We ran r²SCAN+U on triclinic BaCo<sub>4</sub>InO<sub>7</sub> (P1) and found that its rms displacement u<sub>rms</sub> of In along [100] at T = 298 K is 0.075 Å, its rms displacement of In along the b axis at 298 K is 0.075 Å, its rms displacement of In along c at 298 K is 0.076 Å, its rms displacement u<sub>rms</sub> of O along [100] at T = 298 K is 0.117 Å, its rms displacement of O along the b axis at 298 K is 0.113 Å and its rms displacement of O along c at 298 K is 0.129 Å. We ran r²SCAN on monoclinic CsLaP<sub>4</sub>O<sub>12</sub> (P2<sub>1</sub>) (remark: signs depend on the cell's orientation) and found that its piezoelectric stress constant (e<sub>34</sub>) is 0.01 C/m2 and its piezoelectric stress constant (e<sub>36</sub>) is 0.12 C/m2. We ran r²SCAN + SOC on 2H-MoSe<sub>2</sub> (remark: The undoped crystal's own electrons and holes change the coefficient by 10 μV/K or more up to 10¹⁸ per cm³ at 900 K, and the second set's often at heavier doping and lower temperature too. Those values hang on the gap, and on giving electrons and holes the same relaxation time. r2SCAN usually makes a gap too narrow. HSE06 gives these bands a gap of 1.37 eV) and found that its undoped electrical conductivity over relaxation time at 600 K is 0.00060 ×10¹⁸ per Ω m s and its undoped electrical conductivity over relaxation time at 900 K is 0.028 ×10¹⁸ per Ω m s. When trigonal SrZrTeO<sub>6</sub> (P-31c) (at T = 600 K) is calculated with r²SCAN, the lattice thermal conductivity κ<sub>L</sub> in the a direction is 3.0 W m⁻¹ K⁻¹, the b-axis lattice thermal conductivity is 3.0 W m⁻¹ K⁻¹ and the κ<sub>ph</sub> ∥ c is 1.7 W m⁻¹ K⁻¹. When positive charge carriers (holes) in orthorhombic ScVO<sub>4</sub> (Cmcm) is calculated with HSE06 + SOC, the peak τ-scaled power factor σS²/τ at 300 K is 22 ×10¹⁰ W/(m K² s), the peak τ-scaled power factor σS²/τ at 600 K is 41 ×10¹⁰ W/(m K² s) and the peak τ-scaled power factor σS²/τ at 900 K is 51 ×10¹⁰ W/(m K² s). When monoclinic Se<sub>2</sub>S (C2) is calculated with r²SCAN+rVV10, the upper bound on the polarization switching barrier is 191 meV/atom, the upper bound on the polar well depth is 191 meV/atom and the energy difference ΔE (non-polar reference minus polar structure) is 191 meV/atom. When monoclinic FeF<sub>4</sub> (P2<sub>1</sub>/c) (at T = 300 K) is calculated with r²SCAN+U+rVV10, the median speed of the phonons responsible for heat conduction along the easiest heat-flow direction is 2.1 km s⁻¹ and the median τ<sub>ph</sub> (heat carriers, highest-κ direction) is 2.2 ps. When L21 Cu<sub>2</sub>HfAl is calculated with PBEsol + SOC, the median phonon energy weighted by contribution to the resistivity at 77 K is 7.9 meV. We ran r²SCAN on tetragonal Gd<sub>2</sub>Hf<sub>2</sub>O<sub>5</sub>S<sub>2</sub> (I4/mmm) (at T = 600 K) and found that its phonon frequency at 50% of cumulative κ<sub>lat</sub> (grain size 100 nm) is 69 cm^-1 and its phonon frequency at 90% of cumulative κ<sub>lat</sub> (grain size 100 nm) is 298 cm^-1. We ran r²SCAN + SOC on conduction electrons in monoclinic SnTeSe<sub>4</sub> (P2/m) (remark: The undoped crystal's own electrons and holes change the coefficient by 10 μV/K or more up to 10¹⁹ per cm³ at 300 K, up to 10²⁰ at 600 K and up to 10²⁰ at 900 K, and the second set's often at heavier doping and lower temperature too. Those values, of which some even have their sign reversed, hang on the overlap, and on giving electrons and holes the same relaxation time. r2SCAN can close a real gap. HSE06 gives these bands a gap of 0.22 eV) and found that its thermopower S with 1e+18 carriers/cm³ at 900 K is 38 uV/K, its thermopower S with 1e+19 carriers/cm³ at 900 K is 30 uV/K and its thermopower S with 1e+20 carriers/cm³ at 900 K is -40 uV/K. We ran HSE06 + SOC on monoclinic CsCu<sub>2</sub>Sc<sub>3</sub>Te<sub>6</sub> (C2/m) and found that its intrinsic Seebeck coefficient at 300 K is 265 uV/K, its intrinsic Seebeck coefficient at 600 K is 120 uV/K and its intrinsic Seebeck coefficient at 900 K is 68 uV/K. When orthorhombic KSbClF<sub>3</sub> (Pbca) is calculated with r²SCAN, the rms displacement u<sub>rms</sub> of K along [100] at T = 298 K is 0.161 Å, the rms displacement of K along the b axis at 298 K is 0.154 Å, the rms displacement of K along c at 298 K is 0.168 Å, the rms displacement u<sub>rms</sub> of Sb along [100] at T = 298 K is 0.133 Å, the rms displacement of Sb along the b axis at 298 K is 0.139 Å and the rms displacement of Sb along c at 298 K is 0.135 Å. When orthorhombic NbNiAs (Pnma) is calculated with HSE06 + SOC, the undoped electrical conductivity over relaxation time at 300 K is 80 ×10¹⁸ per Ω m s, the undoped electrical conductivity over relaxation time at 600 K is 94 ×10¹⁸ per Ω m s and the undoped electrical conductivity over relaxation time at 900 K is 110 ×10¹⁸ per Ω m s. We ran HSE06 + SOC on 2H-WS<sub>2</sub> (P6<sub>3</sub>/mmc) and found that its intrinsic Seebeck coefficient at 900 K is -92 uV/K. We ran r²SCAN on orthorhombic CaGa (Cmcm) and found that its ω<sub>p</sub> (E ∥ a) is 6.2 eV, its plasma energy ħω_p in the b direction is 2.4 eV and its c-axis plasma frequency is 2.9 eV. We ran PBEsol + SOC on tetragonal Sc<sub>5</sub>Bi<sub>4</sub>Te (I4/m) and found that its phonon cutoff energy is 27 meV. When positive charge carriers (holes) in rhombohedral Sb<sub>2</sub>Te<sub>2</sub>S (R-3m) is calculated with HSE06 + SOC, the thermopower S with 1e+18 carriers/cm³ at 300 K is 185 uV/K, the thermopower S with 1e+19 carriers/cm³ at 300 K is 88 uV/K and the thermopower S with 1e+20 carriers/cm³ at 300 K is 91 uV/K. When positive charge carriers (holes) in cubic NaCaIrH<sub>6</sub> (F-43m) is calculated with r²SCAN + SOC (remark: The holes are so heavy that they may hop rather than move in bands, which the calculation assumes), the thermopower S with 1e+18 carriers/cm³ at 600 K is 860 uV/K, the thermopower S with 1e+19 carriers/cm³ at 600 K is 662 uV/K, the thermopower S with 1e+20 carriers/cm³ at 600 K is 463 uV/K and the thermopower S with 1e+21 carriers/cm³ at 600 K is 262 uV/K. We ran r²SCAN on CuPt-ordered InGaP2 (R3m) and found that its largest electro-optic tensor element r<sub>ij</sub> is 3.46 pm/V, its maximum n³r is 105 pm/V and its maximum electro-optic figure of merit n³r/ε (ε along the field) is 8.65 pm/V. When monoclinic Rb<sub>2</sub>Te<sub>5</sub> (C2/m) is calculated with r²SCAN and r²SCAN+rVV10, the optical permittivity ε<sub>opt</sub> is 11.8, the ε<sub>ionic</sub> is 8.08, the refractive index n is 3.44, the birefringence is 1.243, the sub-bandgap reflectance is 0.302 and the α<sub>e</sub> is 50.9 Å³ per formula unit. When orthorhombic CaCu<sub>2</sub>O<sub>3</sub> (Pmmn) is calculated with r²SCAN, the percent expansion of the a axis for 1% volume expansion is 0.14, the Δb/b (%) per 1% ΔV/V is 0.11 and the percent c-axis strain at 1% volumetric strain is 0.74. We ran r²SCAN+rVV10 on Mn2HfSe6 (C2/m) and found that its root-mean-square displacement of Mn along one axis at 0 K is 0.044 Å, its root-mean-square displacement of Hf along one axis at 0 K is 0.036 Å and its root-mean-square displacement of Se along one axis at 0 K is 0.042 Å. We ran r²SCAN+U and HSE06 on triclinic Mg<sub>2</sub>MnTaO<sub>6</sub> (P1) and found that its highest infrared-active longitudinal optical mode frequency is 806 cm^-1. We ran r²SCAN and r²SCAN+rVV10 on AgTeS (P1) and found that its highest infrared-active longitudinal optical mode frequency is 276 cm^-1. We ran r²SCAN+U on rhombohedral NiSnO<sub>3</sub> (R3c) (at T = 300 K) and found that its frequency ω at which the normalized cumulative κ<sub>L</sub> reaches 50% is 69 cm^-1 and its frequency ω at which the normalized cumulative κ<sub>L</sub> reaches 90% is 172 cm^-1. When Ti6C5 (C2/m) is calculated with r²SCAN, the percent expansion of the a axis for 1% volume expansion is 0.35, the Δb/b (%) per 1% ΔV/V is 0.34 and the percent c-axis strain at 1% volumetric strain is 0.32. When anorpiment (As<sub>2</sub>S<sub>3</sub>) (at T = 300 K) is calculated with r²SCAN+rVV10, the median speed of the phonons responsible for heat conduction along the easiest heat-flow direction is 1.6 km s⁻¹ and the median τ<sub>ph</sub> (heat carriers, highest-κ direction) is 8.5 ps. We ran r²SCAN+rVV10 on triclinic Y<sub>6</sub>PdBr<sub>10</sub> (P-1) (at T = 600 K) and found that its a-axis κ<sub>ph</sub> within one 100 nm crystallite is 0.51 W m⁻¹ K⁻¹, its single-grain lattice thermal conductivity κ<sub>l</sub> (b axis, 100 nm grain) is 0.46 W m⁻¹ K⁻¹ and its lattice thermal conductivity along the c axis within a single 100 nm grain is 0.43 W m⁻¹ K⁻¹. We ran r²SCAN on orthorhombic GaPSe<sub>2</sub>S<sub>2</sub> (P222) and found that its refractive index for light polarized along the a axis is 2.187, its n (E ∥ b) is 2.263 and its n<sub>c</sub> is 2.095. We ran r²SCAN+U on rhombohedral NiTiF<sub>6</sub> (R-3) (at T = 300 K) and found that its median MFP of heat-carrying phonons is 16 nm, its median speed of heat-carrying phonons is 2.9 km s⁻¹ and its τ<sub>median</sub> of heat-conducting phonons is 5.2 ps. When cubic CuAlCr<sub>4</sub>Te<sub>8</sub> (F-43m) is calculated with r²SCAN+rVV10, the avg. on-site spring constant k of Cu is 62 N/m, the avg. on-site spring constant k of Al is 128 N/m, the avg. on-site spring constant k of Cr is 143 N/m and the avg. on-site spring constant k of Te is 120 N/m. When orthorhombic Li<sub>7</sub>Sn<sub>2</sub> (Cmmm) is calculated with r²SCAN + SOC (remark: The undoped crystal's own electrons and holes change the coefficient by 10 μV/K or more up to 10²⁰ per cm³ at 300 K, up to 10²¹ at 600 K and up to 10²¹ at 900 K, and the second set's often at heavier doping and lower temperature too. Those values, of which some even have their sign reversed, hang on the overlap, and on giving electrons and holes the same relaxation time. r2SCAN can close a real gap. HSE06 gives these bands no gap), the intrinsic a-axis conductivity normalised by the relaxation time τ at 300 K is 99 ×10¹⁸ per Ω m s, the intrinsic a-axis conductivity normalised by the relaxation time τ at 600 K is 100 ×10¹⁸ per Ω m s, the intrinsic a-axis conductivity normalised by the relaxation time τ at 900 K is 100 ×10¹⁸ per Ω m s, the intrinsic b-axis conductivity per unit relaxation time (σ<sub>b</sub>/τ) at T = 300 K is 30 ×10¹⁸ per Ω m s, the intrinsic b-axis conductivity per unit relaxation time (σ<sub>b</sub>/τ) at T = 600 K is 33 ×10¹⁸ per Ω m s and the intrinsic b-axis conductivity per unit relaxation time (σ<sub>b</sub>/τ) at T = 900 K is 36 ×10¹⁸ per Ω m s.